We ran r2SCAN meta-GGA on K₄SbVO₆ in P3, no. 143 and found that its formation energy is -1.87 eV/atom.
We ran GFN1-xTB (tight binding) on SnSi₃Ge₄ in Pmm2, no. 25 and found that its volume is 24.1 Å³/atom.
When Cs2AuAsI6 in Fm-3m is calculated with DFT (PBE), the volume is 41.7 Å³/atom.
We ran r2SCAN meta-GGA on Zr₂BiNaO₆ in R3, no. 146 (+2% biaxial strain in (101̄0), no Poisson relaxation) and found that its energy relative to the unstrained cell is 7.970 meV/atom and its mean in-plane stress, positive in tension is 4.369 GPa.
When In₂Sr in P6₃/mmc, no. 194 (+1% [11̄00] uniaxial strain) is calculated with PET-OMAD-S (machine-learned potential), the energy relative to the unstrained cell is 0.503 meV/atom and the uniaxial stress, positive in tension is 0.552 GPa.
When TiZrMn₂O₆ in R3, no. 146 ((0001) in-plane biaxial strain of -1.5%) is calculated with DFT-LDA, the strain normal to the (0001) plane is 1.581 %.
We ran DFT (PBE) on GaSb in F4̄3m, no. 216 (cell parameters taken from InSb) (remark: doubtful) and found that its shear modulus (Hill average) is 18.74 GPa, its Young's modulus (Hill average) is 38.91 GPa, its elastic constant C11 is 36.39 GPa, its elastic constant C12 is 2.87 GPa, its elastic constant C44 is 20.19 GPa and its Poisson's ratio (Hill average) is 0.038. As measured, unstrained GaSb (phase not stated) has a shear modulus of 34.2 GPa (isotropic average). As measured, unstrained GaSb (sphalerite, F-43m) has a Young's modulus of 76 GPa and a Poisson's ratio of 0.3.
When body-centered cubic Ag is calculated with DFT (PBE), the density is 9.939 g/cm³, the mean distance to the nearest neighbour is 2.861 Å, the lattice constant a is 3.303 Å and the mean distance from the Ag site to its 8 nearest neighbours is 2.861 Å. When Ag (phase not stated) is measured, the density is 10.5 g/cm³ (293 K, cubic).